According to LAK on r2SCAN geometries, Si-doped cubic BN (F-43m) with 3.12% of the N sites substituted (2.7×10²¹ cm⁻³) (periodic array of neutral dopants, at the undoped r2SCAN lattice, site symmetry 3m, no spin-orbit coupling) (remark: not checked against measurements; another form is close in energy, and other methods may prefer it) has a calculated average energy of the spin-majority Si p gap state, referenced to the valence-band maximum of 1.80 eV, a calculated bottom of the majority-spin silicon p level in the gap above the valence band edge of 1.20 eV, a calculated upper edge of the majority-spin silicon p level in the band gap above the valence-band maximum of 2.05 eV, an electron occupancy of the spin-up (majority) Si p level in the gap of 100 % and a localisation on Si of the majority-spin Si p defect level in the gap of 26 %.